compound  symmetry  system  theory  remark  formation energy [eV]
RuYb2H6  Fm-3m  neutral helium at an interstitial site, 36-atom host supercell, chemical potentials taken from the elemental phases  LAK  doubtful: it includes the strain energy of another functional's geometry  1.11
AlSc4Y2N7  R-3m  neutral lithium at an interstitial site, 42-atom host supercell, chemical potentials taken from the elemental phases  PET-OMAD-S (machine-learned potential)  -  1.94
MoTiZr2C4  R3m  neutral molybdenum-on-titanium antisite, 32-atom host supercell, chemical potentials taken from the elemental phases  BEEF-vdW  -  1.60
LiAlSi2O6  C222  neutral Al interstitial, 40-atom cell, from the pure elements  GAM  doubtful: it includes the strain energy of another functional's geometry  5.56
Pb4SeTe3  C2/m  neutral selenium vacancy, 48-atom host supercell, chemical potentials taken from the elemental phases  DFT-PBEsol  -  2.25
Sn7Ge9  P3m1  neutral tin vacancy (site 2 of 7), Ge-rich environment, 48 atoms per supercell  mBEEF  doubtful: it includes the strain energy of another functional's geometry  2.83
Cu2MgSiS2Se2  C2  neutral magnesium interstitial, 32-atom host supercell, chemical potentials taken from the elemental phases  DFT-r2SCAN  -  1.26
NbGaF6  R-3  neutral F vacancy, 32-atom cell, from the pure elements  DFT-PBEsol  -  4.50